Calculations on Al on Si's site next to F on C's site in 4H-SiC in P63mc (in its lowest form at each charge) with r²SCAN (remark: not checked against measurements) yield a relaxation volume of the defect with charge 0 of 7.3 Å^3, a rate of change of formation energy with (001) in-plane biaxial tensile strain at charge 0 of -82 meV/%, a strain sensitivity of the defect formation energy under [100] uniaxial tensile stress, signed minimum over orientations (q = 0) of -77 meV/% and a highest slope of formation energy vs. tensile strain among defect orientations, uniaxial stress along [100], charge 0 of 56 meV/%.
Calculations on Taᵢ in alpha-aluminum oxide (most favourable atomic arrangement for each defect charge) with HSE06 (remark: not checked against measurements) yield a V_rel (q = +1, EF = VBM) of 22.7 Å^3 and a relaxation volume in charge state +1 with the Fermi level at the conduction band minimum of 31.0 Å^3.
With r²SCAN, we obtain for Os(Zn) in zinc(II) oxide (most favourable atomic arrangement for each defect charge) (remark: not checked against measurements) a V_rel (q = +3, EF = VBM) of 18.2 Å^3, a relaxation volume in charge state +3 with the Fermi level at the conduction band minimum of 23.1 Å^3, a strain derivative of the defect formation energy, dE_f/dε, for biaxial tension in the (001) plane, q = +3, EF at the VBM of -254 meV/%, a dE_f/dε for uniaxial stress ∥ [100] (ε > 0 in tension, q = +3, EF = E_VBM, min. over orientations) of -68 meV/% and a strain coefficient of the formation energy (tension positive) for uniaxial loading along [100] with free lateral relaxation, most positive over orientations, charge +3, Fermi level at EV of -64 meV/%.
Calculations on the V(O)-Al(Si) associate in hafnon (hafnium orthosilicate) (most favourable atomic arrangement for each defect charge) with DD-r2SCAN (remark: not checked against measurements) yield a relaxation volume of the defect with charge 0 of 1.5 Å^3.
With HSE06, we obtain for the Fᵢ-Mn(Ga) associate in gallium(III) nitride (most favourable atomic arrangement for each defect charge) (remark: not checked against measurements) a V_rel (q = -1, EF = VBM) of 9.0 Å^3, a relaxation volume in charge state -1 with the Fermi level at the conduction band minimum of 2.9 Å^3, a strain derivative of the defect formation energy, dE_f/dε, for biaxial tension in the (001) plane, q = -1, EF at the VBM of -133 meV/%, a dE_f/dε for uniaxial stress ∥ [100] (ε > 0 in tension, q = -1, EF = E_VBM, min. over orientations) of -62 meV/% and a strain coefficient of the formation energy (tension positive) for uniaxial loading along [100] with free lateral relaxation, most positive over orientations, charge -1, Fermi level at EV of -37 meV/%.
Calculations on the Liᵢ-Sn(Hf) associate in monoclinic hafnia in No. 14 (most favourable atomic arrangement for each defect charge) with HSE06 (remark: not checked against measurements) yield a V_rel (q = +1, EF = VBM) of 3.7 Å^3, a relaxation volume in charge state +1 with the Fermi level at the conduction band minimum of 3.7 Å^3, a strain derivative of the defect formation energy, dE_f/dε, for biaxial tension in the (001) plane, q = +1, EF at the VBM of 15 meV/% and a linear coefficient of E_f(ε) for uniaxial stress in the [100] direction, ε > 0 in tension, charge state +1, εF at the VBM of -3 meV/%.
With r²SCAN, we obtain for Fᵢ migration in TiTaN₂ in No. 141 (at the highest saddle for diffusion in three dimensions, F next to 1 Ti and 1 Ta and 2 N, host N displaced off the lattice sites) (remark: the real crystal is probably full of vacancies, unlike this ideal one; rough, from a coarse k-mesh) a V_rel of 15.4 Å^3.
With HSE06, we obtain for Li on Ca's site next to a vacancy of Ca in CaF2 in Fm-3m (in the lowest form on its migration path) (remark: the pair may not be bound; not checked against measurements) a V_rel (q = -3, EF = VBM) of 26.0 Å^3 and a relaxation volume in charge state -3 with the Fermi level at the conduction band minimum of -10.5 Å^3.